DFT results

| formula | symmetry | theory | valence-band spin splitting [meV] | linear-in-k valence-band spin-splitting parameter [eV Å] | spin splitting of the conduction band [meV] | spin-splitting strength α in the conduction band [eV Å] |
|---|---|---|---|---|---|---|
| BaLa2Sc2O7 | P42/mnm | r²SCAN + SOC | 0.00 | 0.00 | 0.00 | 0.00 |